DFT results

When molybdenum thermal ALD on the Mo(321) surface by alternating MoO2Cl2 and Al(CH3)3 pulses (doses: 10 Pa for 2 s then 100 Pa for 10 s, with 5 s purges) is calculated with a mean-field microkinetic model on optB88-vdW//rev-vdW-DF2 (worse than guessing on published processes) (remark: this model missed its lab check; every site acts as a step edge in the model; saturation is unsure, as dense layers rebuild the surface; no growth of Mo, with solid C favoured; that may be false, as this functional puts deposition too far uphill), the net number of Mo atoms deposited per unit area per cycle at 100 °C is 0.00 atoms/nm².